Simulation summary

Formula  Space group  Method  Formation energy [eV per atom]
SrPbN2  I-42d  r²SCAN  -0.04
TaAlSi  Fdd2  SOGGA  -0.46
La2GdAl3Te6  P1  MACE-MPA-0 (machine-learned potential)  -1.01
Ba6Sr2CaZn3  Cmm2  HSE  -0.05